Calculated properties

DFT (PBEsol) predicts that FeCo₄Al₃ [#123] has a mass density of 6.885 g/cm3, a mean nearest-neighbor separation of 2.434 Å, a cell length a of 2.822 Å, a length of lattice vector c of 11.28 Å and an Al-site bond distance averaged over the first neighbor shell of 2.577 Å. DFT (PBEsol) gives Na₂Mg₂SbBi [#99] (remark: without LO-TO splitting) an ω_max(Γ) of 270 cm⁻¹.